Calculated properties

Nb6WIr (space group Amm2), neutral H interstitial, vs. pure elements, 32 atoms/cell by r2SCAN+SOC (remark: doubtful: it includes the strain energy of another functional's geometry) -> E_f -0.14 eV
La6NO5(010) surface (space group C2/m), t_film = 10.9 Å by r²SCAN -> work function 2.78 eV
Fe4Al3Si (space group P4/mmm), (110) surface, 6.0 Å film by GGA-PBEsol -> net magnetic moment μ 0.63 μB per atom
Co2PtNi3 (space group R-3m) by GGA-PBEsol -> lowest ω_opt(Γ) (< 0 if imaginary) 95.11 cm^-1
InGa2TeSe2 (space group P3m1), S substituting for Te (site 2 of 2), 1 in 8 by PET-OMat-S+D3(BJ) (machine-learned potential) -> ΔE_sub -0.75 eV
ordered Sn0.5Ge3.5C(100) surface (space group I-4m2), t_film = 5.6 Å by HSE (remark: doubtful: the cells may differ in a second way, such as a distortion that only some of them made, so their differences needn't come from the stated change) -> electronic DOS in a window of about ±0.2 eV centered on the Fermi energy 0.280 states/eV per atom
MgZnO2 (space group P-4m2), (100) surface, 8.1 Å film by GGA-PBEsol -> CBM depth below vacuum 3.70 eV
KAuS3 (space group C2/c), Cs substituting for K, 1 in 6 by optB88-vdW (remark: doubtful: it includes the strain energy of another functional's geometry) -> ΔE_sub -0.13 eV
ScAgAl (space group P-62c) by AM05 -> calculated VBM–CBM gap 0.00 eV
MgZrRhZn(110) surface (space group F-43m), t_film = 9.1 Å by r2SCAN+rVV10 -> calculated VBM–CBM gap 0.00 eV
Sc4C2SSe(11-20) surface (space group P-6m2), t_film = 6.9 Å by HSE -> CBM depth below vacuum 2.89 eV
Sc8RuCu2 (space group P-1), neutral interstitial Sc, vs. pure elements, 33 atoms/cell by r²SCAN -> E_f 2.83 eV
CsLiHgF6 (space group P312), neutral interstitial Li, 27 atoms per supercell by r²SCAN -> maximum displacement of a host atom from its unrelaxed position 0.338 angstrom
CuNi3Sn2Sb (space group Cm) by r²SCAN -> electronic DOS in a window of about ±0.4 eV centered on the Fermi energy 0.435 states/eV per atom
Ti3MoAlCo (space group Amm2) by optPBE-vdW -> electronic DOS in a window of about ±0.4 eV centered on the Fermi energy 0.821 states/eV per atom, spin polarisation of the electronic states near the Fermi level 6.05 %, largest single-site spin moment (m_max) 0.849 μB
CaNiN (space group P42/mmc), Pd on the Ni site, 12.5% Pd substitution by GGA-PBEsol -> electronic DOS in a window of about ±0.4 eV centered on the Fermi energy 0.473 states/eV per atom
Pb3S2Br2(001) surface (space group C2/m), t_film = 7.6 Å by r²SCAN -> CBM depth below vacuum 3.63 eV
Sr3Cd2P4(010) surface (space group C2/m), t_film = 6.4 Å by DFT-LDA (remark: doubtful: the gap is so narrow that the bands may be crossed or inverted) -> calculated smallest direct gap 0.043 eV
Y3PSe2, thin film exposing the (10-10) face, approximately 14 Å thick, {211} in cubic notation by HSE -> calculated VBM–CBM gap 0.00 eV
IrRh4Al5 (space group P4/mmm), neutral Al vacancy (site 3 of 3), 40-atom cell by GGA-PBEsol -> electronic DOS in a window of about ±0.4 eV centered on the Fermi energy 0.204 states/eV per atom
Ga2SiSe (space group I-42d) by r2SCAN+D3(BJ) -> E_form -0.29 eV atom⁻¹
ordered In0.25Ga0.75P (space group Pm-3m) by r²SCAN (remark: doubtful: the cell and its end members may not have kept one structure) -> energy of mixing ΔE_mix (reference states: InP and GaP, both in space group Fm-3m) 43.26 meV/atom
PtSbSe(11-20) surface (space group P3m1), t_film = 7.8 Å by HSE -> calculated VBM–CBM gap 0.00 eV
Al6Sb5As (space group P-62m) by MACE-MPA-0 (machine-learned potential) -> G_VRH 17.87 GPa, polycrystalline Young's modulus (Hill) 48.35 GPa, highest Gamma-point phonon wavenumber of the calculated cell 239.7 cm^-1, energy of mixing ΔE_mix (reference states: AlAs and AlSb, both in space group P63/mmc) 8.186 meV/atom, Poisson's ratio (Voigt–Reuss–Hill average) 0.353, aggregate compressional wave velocity VP 3.900 km s⁻¹